DFT results

monoclinic La4AuAsS2 [P2/m, No. 10]
functional: r2SCAN+rVV10
Im ε_inter at ħω = 0.5 eV: 37
Im ε_inter at ħω = 0.75 eV: 33
Im ε_inter at ħω = 1 eV: 20
Im ε_inter at ħω = 1.25 eV: 15
Im ε_inter at ħω = 1.5 eV: 11
Im ε_inter at ħω = 2 eV: 3.6

V3Mo3Al2 [R32]
functional: r2SCAN meta-GGA
Im ε_inter at ħω = 0.5 eV: 94
Im ε_inter at ħω = 0.75 eV: 66
Im ε_inter at ħω = 1 eV: 54
Im ε_inter at ħω = 1.25 eV: 42
Im ε_inter at ħω = 1.5 eV: 36
Im ε_inter at ħω = 2 eV: 31

tetragonal Pd-Pt compound Pd5Pt4 [I4/mmm, No. 139]
functional: r2SCAN meta-GGA
Im ε_inter at ħω = 0.5 eV: 85
Im ε_inter at ħω = 0.75 eV: 46
Im ε_inter at ħω = 1 eV: 34
Im ε_inter at ħω = 1.25 eV: 27
Im ε_inter at ħω = 1.5 eV: 22
Im ε_inter at ħω = 2 eV: 16

HfCoRhSn [F-43m]
functional: r2SCAN meta-GGA
Im ε_inter at ħω = 0.5 eV: 0.02
Im ε_inter at ħω = 0.75 eV: 3.0
Im ε_inter at ħω = 1 eV: 11
Im ε_inter at ħω = 1.25 eV: 9.7
Im ε_inter at ħω = 1.5 eV: 15
Im ε_inter at ħω = 2 eV: 20

hexagonal Ta-V-Ir compound Ta2V3Ir [P63/mmc, No. 194]
functional: r2SCAN meta-GGA
Im ε_inter at ħω = 3 eV: 18
Im ε_inter at ħω = 5 eV: 16

trigonal Mg-Rh-Bi compound MgRhBi2 [P-3m1, No. 164]
functional: r2SCAN meta-GGA
Im ε_inter at ħω = 0.5 eV: 35
Im ε_inter at ħω = 0.75 eV: 28
Im ε_inter at ħω = 1 eV: 30
Im ε_inter at ħω = 1.25 eV: 33
Im ε_inter at ħω = 1.5 eV: 33
Im ε_inter at ħω = 2 eV: 22

Ba3Mg2Bi2Sb2 [C2/m]
functional: r2SCAN+rVV10
Im ε_inter at ħω = 0.5 eV: 1.1
Im ε_inter at ħω = 0.75 eV: 1.1
Im ε_inter at ħω = 1 eV: 1.3
Im ε_inter at ħω = 1.25 eV: 1.6
Im ε_inter at ħω = 1.5 eV: 2.2
Im ε_inter at ħω = 2 eV: 7.1

orthorhombic Sc-Cu compound Sc6Cu5 [Immm, No. 71]
functional: r2SCAN meta-GGA
Im ε_inter at ħω = 0.5 eV: 125
Im ε_inter at ħω = 0.75 eV: 58
Im ε_inter at ħω = 1 eV: 27
Im ε_inter at ħω = 1.25 eV: 16
Im ε_inter at ħω = 1.5 eV: 10
Im ε_inter at ħω = 2 eV: 8.3

tetragonal Ca-Pd-Zn-Bi compound Ca2Pd5Zn2Bi [P4/mbm, No. 127]
functional: r2SCAN meta-GGA
Im ε_inter at ħω = 0.5 eV: 46
Im ε_inter at ħω = 0.75 eV: 49
Im ε_inter at ħω = 1 eV: 41
Im ε_inter at ħω = 1.25 eV: 43
Im ε_inter at ħω = 1.5 eV: 30
Im ε_inter at ħω = 2 eV: 17

monoclinic titanium niobium telluride TiNbTe4 [P2/m, No. 10]
functional: r2SCAN+rVV10
Im ε_inter at ħω = 0.5 eV: 33
Im ε_inter at ħω = 0.75 eV: 23
Im ε_inter at ħω = 1 eV: 12
Im ε_inter at ħω = 1.25 eV: 11
Im ε_inter at ħω = 1.5 eV: 9.5
Im ε_inter at ħω = 2 eV: 5.8

tetragonal Ta-Co-Al compound TaCoAl2 [P4/mmm, No. 123]
functional: r2SCAN meta-GGA
Im ε_inter at ħω = 0.5 eV: 45
Im ε_inter at ħω = 0.75 eV: 49
Im ε_inter at ħω = 1 eV: 43
Im ε_inter at ħω = 1.25 eV: 29
Im ε_inter at ħω = 1.5 eV: 23
Im ε_inter at ħω = 2 eV: 19

rhombohedral lutetium scandium oxide LuScO2 [R-3m, No. 166]
functional: r2SCAN meta-GGA
Im ε_inter at ħω = 0.5 eV: 25
Im ε_inter at ħω = 0.75 eV: 14
Im ε_inter at ħω = 1 eV: 11
Im ε_inter at ħω = 1.25 eV: 9.8
Im ε_inter at ħω = 1.5 eV: 11
Im ε_inter at ħω = 2 eV: 7.9

rhombohedral Ca-Y-Sc compound CaY2Sc [R3m, No. 160]
functional: r2SCAN meta-GGA
Im ε_inter at ħω = 0.5 eV: 51
Im ε_inter at ħω = 0.75 eV: 45
Im ε_inter at ħω = 1 eV: 31
Im ε_inter at ħω = 1.25 eV: 25
Im ε_inter at ħω = 1.5 eV: 21
Im ε_inter at ħω = 2 eV: 16

orthorhombic titanium nickel carbide Ti7NiC5 [Cmcm, No. 63]
functional: r2SCAN meta-GGA
Im ε_inter at ħω = 0.5 eV: 56
Im ε_inter at ħω = 0.75 eV: 46
Im ε_inter at ħω = 1 eV: 32
Im ε_inter at ħω = 1.25 eV: 26
Im ε_inter at ħω = 1.5 eV: 22
Im ε_inter at ħω = 2 eV: 18

tetragonal Sr2NiSbN [P4/mmm, No. 123]
functional: r2SCAN meta-GGA
Im ε_inter at ħω = 0.5 eV: 3.2
Im ε_inter at ħω = 0.75 eV: 3.8
Im ε_inter at ħω = 1 eV: 3.8
Im ε_inter at ħω = 1.25 eV: 4.0
Im ε_inter at ħω = 1.5 eV: 2.9
Im ε_inter at ħω = 2 eV: 3.6

Sc2ZrAgO [P4/mmm]
functional: r2SCAN meta-GGA
Im ε_inter at ħω = 3 eV: 7.4
Im ε_inter at ħω = 5 eV: 8.0

hexagonal iron gallium germanide Fe3GaGe2 [P6/mmm, No. 191]
functional: r2SCAN meta-GGA
Im ε_inter at ħω = 3 eV: 15
Im ε_inter at ħω = 5 eV: 11

Ruddlesden-Popper BaGd2Mn2O7 [P42/mnm, No. 136]
functional: r2SCAN+U
Im ε_inter at ħω = 3 eV: 1.1
Im ε_inter at ħω = 5 eV: 2.1

Zr3Ag2Ga4 [C2/m]
functional: r2SCAN meta-GGA
Im ε_inter at ħω = 0.5 eV: 36
Im ε_inter at ħω = 0.75 eV: 28
Im ε_inter at ħω = 1 eV: 26
Im ε_inter at ħω = 1.25 eV: 25
Im ε_inter at ħω = 1.5 eV: 23
Im ε_inter at ħω = 2 eV: 18

tetragonal copper arsenide Cu8As [I4/mmm, No. 139]
functional: r2SCAN meta-GGA
Im ε_inter at ħω = 3 eV: 9.4
Im ε_inter at ħω = 5 eV: 6.9

orthorhombic Ca-Rh-Sn compound Ca2Rh5Sn4 [Fmmm, No. 69]
functional: r2SCAN meta-GGA
Im ε_inter at ħω = 3 eV: 8.3
Im ε_inter at ħω = 5 eV: 6.4

orthorhombic tantalum tungsten molybdenum boride TaW2MoB4 [Pmm2, No. 25]
functional: r2SCAN meta-GGA
Im ε_inter at ħω = 3 eV: 13
Im ε_inter at ħω = 5 eV: 14

tetragonal Mg-Zr-Cu compound MgZr2Cu2 [P4/mbm, No. 127]
functional: r2SCAN meta-GGA
Im ε_inter at ħω = 3 eV: 11
Im ε_inter at ħω = 5 eV: 6.3

Tl3AsPo3 [R3m]
functional: r2SCAN+rVV10
Im ε_inter at ħω = 0.5 eV: 3.7
Im ε_inter at ħω = 0.75 eV: 5.9
Im ε_inter at ħω = 1 eV: 8.9
Im ε_inter at ħω = 1.25 eV: 9.9
Im ε_inter at ħω = 1.5 eV: 15
Im ε_inter at ħω = 2 eV: 17

tetragonal La-Pt-Ga-Al compound LaPtGa2Al4 [P4/mmm, No. 123]
functional: r2SCAN meta-GGA
Im ε_inter at ħω = 3 eV: 17
Im ε_inter at ħω = 5 eV: 8.6

rhombohedral Zn-Ga-Al compound ZnGa2Al4 [R-3m, No. 166]
functional: r2SCAN meta-GGA
Im ε_inter at ħω = 3 eV: 6.8
Im ε_inter at ħω = 5 eV: 1.2

tetragonal Nb-Mo-Fe compound Nb2MoFe [P4/mmm, No. 123]
functional: r2SCAN meta-GGA
Im ε_inter at ħω = 3 eV: 22
Im ε_inter at ħω = 5 eV: 16

orthorhombic Sc-Rh-Al compound ScRhAl2 [Cmcm, No. 63]
functional: r2SCAN meta-GGA
Im ε_inter at ħω = 3 eV: 12
Im ε_inter at ħω = 5 eV: 8.0

tetragonal V-Rh-Pt compound VRh2Pt [P4/mmm, No. 123]
functional: r2SCAN meta-GGA
Im ε_inter at ħω = 0.5 eV: 80
Im ε_inter at ħω = 0.75 eV: 69
Im ε_inter at ħω = 1 eV: 69
Im ε_inter at ħω = 1.25 eV: 59
Im ε_inter at ħω = 1.5 eV: 61
Im ε_inter at ħω = 2 eV: 46

trigonal Mg-Pd-Pt compound Mg3Pd2Pt [P-3m1, No. 164]
functional: r2SCAN meta-GGA
Im ε_inter at ħω = 3 eV: 7.3
Im ε_inter at ħω = 5 eV: 4.2

orthorhombic Sr-Mg-Pt-Ga compound SrMgPtGa2 [Imm2, No. 44]
functional: r2SCAN meta-GGA
Im ε_inter at ħω = 3 eV: 9.6
Im ε_inter at ħω = 5 eV: 4.7

monoclinic Y5SbSe5 [C2/m, No. 12]
functional: r2SCAN+rVV10
Im ε_inter at ħω = 3 eV: 3.6
Im ε_inter at ħω = 5 eV: 7.4